Hf2 N7 Ti1 Zr4 [Cm], neutral zirconium vacancy (V_Zr) (site 4 of 4), 42-atom host supercell, chemical potentials taken from the elemental phases
functional: vdW-DF-cx
remark: doubtful: it includes the strain energy of another functional's geometry
formation energy E_f: 3.43 eV

La1 Te3 Zr1 [C2/m], (001)-oriented surface, film 9.4 angstroms in thickness
functional: DFT-r2SCAN
density of electronic states g(E) within roughly 0.2 eV on either side of the Fermi level: 0.568 states/eV per atom

Al8 Mn4 Sc1 [C2/m], zinc substituting for aluminum (Zn_Al) (12-fold site), 1 in every 16 substituted
functional: MACE-MPA-0 (machine-learned potential)
substitution energy E_sub: 0.53 eV

BiGaSe3 [P21/m], (010) surface, 7.8 Å film
functional: DFT-HSE06
remark: doubtful: the cells may differ in a second way, such as a distortion that only some of them made, so their differences needn't come from the stated change
IP: 5.82 eV

Hf1 Mg1 Ni4 [F-43m], neutral nickel-on-magnesium antisite (Ni_Mg), 24-site supercell
functional: HSEsol
density of electronic states g(E) within roughly 0.4 eV on either side of the Fermi level: 0.454 states/eV per atom

Bi1 I2 O2 Y1 [P4mm], nanosheet, 2-layer stack
functional: HSE06+D3
average nearest-neighbor distance ⟨dNN⟩: 2.629 Å
vertical distance between the top and bottom atoms: 15.64 Å
average interlayer spacing: 9.558 Å

Co2 Ga5 La1 [Immm], (100)-oriented surface, film 4.0 angstroms in thickness
functional: DFT-r2SCAN
E_surf: 1.34 J/m²

Ru1 V4 W1 [P4/mmm], (101)-oriented surface, film 11.3 angstroms in thickness
functional: DFT-r2SCAN
density of electronic states g(E) within roughly 0.2 eV on either side of the Fermi level: 0.797 states/eV per atom

Al5 W1 [P6322], yttrium substituting for tungsten (Y_W), 1 in every 8 substituted
functional: r2SCAN+D3(BJ)-ATM
density of electronic states g(E) within roughly 0.4 eV on either side of the Fermi level: 0.244 states/eV per atom

As5 Nb4 Rh5 [I-4], sulfur substituting for arsenic (S_As) (8-fold site), 1 in every 15 substituted
functional: DFT-r2SCAN
substitution energy E_sub: 0.56 eV

La1 Mg5 Sr4 [P4/mmm], (110)-oriented surface, film 5.7 angstroms in thickness
functional: DFT-r2SCAN
E_surf: 0.54 J/m²

B2 Co1 O6 Sr2 [C2/m]
functional: DFT-r2SCAN
remark: not the ground state
largest single-site spin moment (m_max): 2.648 μ_B